First-principles data

* calcium scandium gallium telluride Ca₂Sc₃GaTe₈ (space group Pm): HSE06 calculated E_g (direct) 1.507 eV
* CoAsS (space group P2₁3), on the lattice of RhAsS: DD-r2SCANH calculated E_g (direct) 1.754 eV
* Zn₂La₄SrBaO₁₀ (space group I422): TASK calculated bandgap 4.43 eV
* Zr5WC3 (space group P3m1): LDA (remark: doubtful: it includes the strain energy of another functional's geometry) formation energy from the elements -0.53 eV/atom
* tungsten zinc oxide W₂ZnO₄ (space group Fd3̄m), -1.5% biaxial strain in the (111) plane: HISS density of electronic states g(E) within roughly 0.4 eV on either side of the Fermi level 0.284 states/eV per atom, energy relative to the unstrained structure 1.947 meV per atom, mean in-plane normal stress in the tension-positive convention -1.879 GPa
* Ni-Au-Sn compound Ni₅AuSn₆ (space group R3̄), at 12 GPa: r2SCAN volume strain ε_V -7.863 %
* Ni-Cu-In compound NiCu₂In (space group P4/mmm), on the lattice of NiCu2Al: r2SCAN bulk resistivity × MFP, directional mean 7.221 10⁻¹⁶ Ω m², product of resistivity and electron mean free path in the ab plane 6.962 10⁻¹⁶ Ω m², out-of-plane (c-axis) ρλ product 7.803 10⁻¹⁶ Ω m²
* BN (space group Fm-3m): evGW0@r2SCAN calculated bandgap 2.00 eV [measured: BN (phase not stated): band gap = 5.9 eV (298 K)]
* GaCdAsS (space group R3m): LDA (remark: without LO-TO splitting) maximum zone-center phonon frequency (no LO-TO splitting) 322 cm-1
* Ta-Mn-Ru compound Ta₂MnRu (space group Fm3̄m): rMS-RPBEl calculated bandgap 0.00 eV
* yttrium niobium selenide YNbSe₄ (space group C2/c), +1% biaxial strain in the (010) plane: PET-MAD-S 1.6 (machine-learned potential) (remark: without LO-TO splitting) maximum zone-center phonon frequency (no LO-TO splitting) 287 cm-1
* Zr₂NaPTe₂ (space group R3̄m): MACE-MPA-0 (machine-learned potential) shear modulus (VRH average) 29.53 GPa, aggregate Young's modulus Y (VRH) 74.99 GPa, single-crystal elastic constant C11 102.0 GPa, single-crystal elastic constant C12 35.36 GPa, single-crystal elastic constant C13 33.30 GPa, single-crystal elastic constant C33 83.15 GPa
* HfGeSi₂O₈ (space group Immm): PBEsol K_0 251 GPa
* Ca-Ag-Ga compound CaAg₃Ga₂ (space group Cmmm): r2SCAN lowest zone-centre optic mode frequency (negative when imaginary) 53.19 cm-1
* Mn3Co4Ge2 (space group P-3m1): HISS net magnetic moment μ 2.14 μB per atom
* AlGaNAs (space group R3m), on the lattice of GaAlNP: r2SCAN (remark: without LO-TO splitting) maximum zone-center phonon frequency (no LO-TO splitting) 731 cm-1